According to r2SCAN, Ti₂Hf [Cmcm] has a 450 nm reflectance of 58 %, a 550 nm reflectance of 58 %, a 633 nm reflectance of 61 % and a 650 nm reflectance of 60 %.
According to r2SCAN, ZnPd₅Sc₄ [P4/mmm] has a 450 nm reflectance of 30 %, a 550 nm reflectance of 47 %, a 633 nm reflectance of 51 % and a 650 nm reflectance of 54 %.
At the r2SCAN level, SnTiSc₂C [P4/mmm] shows a 450 nm reflectance of 47 %, a 550 nm reflectance of 46 %, a 633 nm reflectance of 47 % and a 650 nm reflectance of 48 %.
At the r2SCAN level, HfSc₃ [Imm2] shows a 450 nm reflectance of 58 %, a 550 nm reflectance of 54 %, a 633 nm reflectance of 53 % and a 650 nm reflectance of 52 %.